When a recoiling Sb atom in Sb2Te3 (tetradymite structure, bonded to 6 Te, 140-atom cell at 0 K, at r2SCAN+rVV10's lattice, kicked along [-0.07 1 -0.93 -0.04], 44° from pointing at a bonded neighbour, on a line that passes 2.0 Å from the Sb atom 3.8 Å ahead, one trajectory after a recoil of 9.95 eV) is calculated with RPBE on r²SCAN geometries (remark: not checked against measurements), the E$_{stored}$ (relaxed defect configuration) is 2.55 eV.